{"compound": "C15 Zn2Zr", "method": "DFT (PBEsol)", "energy of formation [eV per atom]": -0.31, "experiment": "formation enthalpy -148 kJ/mol (298 K)"}
{"compound": "ordered NbS1.5Se0.5", "space_group": "P3m1", "method": "PBE+D3(BJ)", "density [g/cm³]": 5.165, "mean distance to the nearest neighbour [Å]": 2.486, "lattice constant a [Å]": 3.332, "lattice constant c [Å]": 12.07, "mean distance from the Nb site to its 6 nearest neighbours [Å]": 2.498}
{"compound": "Ni2InSb", "space_group": "P-6m2", "method": "DFT (PBE)", "density [g/cm³]": 8.335, "mean distance to the nearest neighbour [Å]": 2.564, "lattice constant a [Å]": 3.983, "lattice constant c [Å]": 5.132, "mean distance from the Ni site to its 8 nearest neighbours [Å]": 2.617}
{"compound": "ordered Ge1.5Si1.5N4", "space_group": "R-3m", "system": "+1.5% (0001) biaxial strain", "method": "DFT (PBE)", "remark": "doubtful", "energy relative to the unstrained cell [meV/atom]": 7.901}